DFT results

We ran PBE on Ga2TiO5 (C2/c) (-0.8% uniaxial strain along [010]) and found that its average electron effective mass is 1.25 m_e. In the lab, WO3 (P21/c) shows an electron mass of 0.9 m_e (298 K, approximate value). When tetragonal WO3 (P4/nmm, No. 129) is calculated with r2SCAN (remark: doubtful), the average electron effective mass is 0.27 m_e.